We ran r²SCAN+U on Sr₃NbV₂O₉ in #3 and found that its VB1–VB2 splitting in the spin channel of the VBM is 0.00 eV.